CsClF$_2$ (No. 12), (100)-oriented surface, 12.5 Å film by HSE06 => ionization potential 7.82 eV
intermetallic NiCu$_5$Al$_6$ (No. 65), (010)-oriented surface, 12.3 Å film by PBEsol => surface energy 1.01 J/m²
Rb6AsBi (P-6m2) by HSE06 => calculated band gap 0.26 eV
Li$_2$O (lithia) (No. 136), (001)-oriented surface, 9.2 Å film by optB88-vdW => calculated smallest direct gap 3.212 eV
scandium silver sulfide ScAgS$_2$ (No. 156) by HSE06 => calculated band gap 2.62 eV
Al4 As6 Ga1 In1 (P3m1, trigonal), substitutional P impurity at the As site (PAs) (site 1 of 6), 1 in 24 by r²SCAN => lattice constant a 4.045 Å, lattice constant c 20.01 Å, mean distance from the doped site to its 4 nearest neighbours 2.413 Å, change in volume per atom -0.457 %
V2NbTa2C5 (I4/mmm), (110) surface, 4.3 Å film by HSE06 => work function 3.34 eV
PdAg8 (I4/mmm) by MVS => density of states within about 0.2 eV of the Fermi level 0.242 states/eV per atom